- LaAu₄Pd intermetallic (space group F-43m, #216): PBEsol cell volume per atom 19.4 Å^3/atom
- ordered AlP₀.₅As₀.₅ (space group P3m1, #156), at 1 gigapascals: r2SCAN computed band gap 2.07 eV
- AgRb₄CsO₂Te (space group P4/mmm, #123): r²SCAN+D4 (remark: doubtful) m_h* (harmonic average over directions) 2.228 m_e
- Cd₃SSeTe (space group P3m1, #156): B1WC computed band gap 0.86 eV
- Ta₃C₂P (space group P6₃/mmc, #194), lattice fixed to that of Zr₃C₂P: HSE06 density of states within about 0.4 eV of the Fermi energy 0.434 states/eV per atom
- kesterite SnZnAg₂S₄: ωB97X computed minimum direct energy gap 6.343 eV
- Al₂GaBAs₄ (space group P3m1, #156): PBEsol (remark: without LO-TO splitting) highest Γ-point phonon frequency 610 cm-1
- Cu₂TeI₂Br₄ (space group P-1, #2): rVV10 (remark: doubtful) electron band mass 0.43 m_e